{"compound": "MgHg3Te4", "space_group": "Pmn21", "system": "Te(Hg)^{×} (site 2 of 2), 32-atom supercell", "method": "HISS", "calculated maximum gap around the Fermi energy [eV]": 1.164, "calculated highest occupied to lowest unoccupied eigenvalue gap [eV]": 1.164}
{"compound": "KNbO3", "space_group": "Amm2", "system": "Ir substituting for Nb, 1 in 6", "method": "r²SCAN+D3(BJ)-ATM", "remark": "doubtful: it includes the strain energy of another functional's geometry", "energy of substitution [eV]": 8.19}
{"compound": "BaInTaO5", "space_group": "C2/c", "method": "r2SCAN meta-GGA", "directional harmonic mean hole mass ⟨1/m_h*⟩⁻¹ [m0]": 3.578}
{"compound": "Ag6Cu", "space_group": "R-3m", "system": "V(Ag)^{×} (site 3 of 3), 28-atom supercell", "method": "DFT (PBEsol)", "D(E) averaged from about 0.4 eV below to about 0.4 eV above E_F [states/eV per atom]": 0.270}
{"compound": "PoBiBr", "space_group": "P3m1", "method": "r²SCAN+D3(BJ)", "volume per atom [Å^3/atom]": 35.9}
{"compound": "WVO4(010) slab", "space_group": "Pbcn", "system": "thickness t = 16.6 Å", "method": "DFT (PBEsol)", "remark": "not the ground state", "WF [eV]": 4.96}
{"compound": "HgC4N2H4Br2", "space_group": "C2/m", "system": "neutral C vacancy, 26-atom cell", "method": "rVV10", "remark": "doubtful", "calculated maximum gap around the Fermi energy [eV]": 1.052}
{"compound": "Ba2Au6ZnGa", "space_group": "R-3m", "method": "r2SCAN meta-GGA", "lattice parameter a [Å]": 6.895, "unit cell dimension c [Å]": 17.77}
{"compound": "LaScPd2Ga2", "system": "(10-10) film, approx. thickness 12 Å, Al instead of the outermost Ga", "method": "HSE06 hybrid DFT", "calculated E_g [eV]": 0.00}
{"compound": "Ba2MgF6", "space_group": "P-3m1", "system": "(10-10) surface, 14.9 Å film", "method": "r²SCAN+SOC", "E_vac − E_VBM [eV]": 6.18}
{"compound": "C", "space_group": "Fd-3m", "system": "Cl substituting for C, 1 in 54", "method": "SCAN", "maximum local spin moment [μ_B]": 0.349}
{"compound": "Pd5AuAl6", "space_group": "P2/m", "system": "Ag substituting for Pd (site 2 of 3), 1 in 20", "method": "HSE06 hybrid DFT", "D(E) averaged from about 0.4 eV below to about 0.4 eV above E_F [states/eV per atom]": 0.231}